MoTi3Si4 [Pmmm], substitutional tantalum on the molybdenum site (Ta_Mo), 1 out of 4 / DFT-HSE06 / energy of substitution: -0.31 eV
V3MoO6 [R3] / DFT-PBEsol / mean density of states in a window of roughly ±0.4 eV centred on EF: 0.470 states/eV per atom / spin polarisation near the Fermi level: 17.23 % / largest local spin magnetic moment μ_spin: 1.046 μB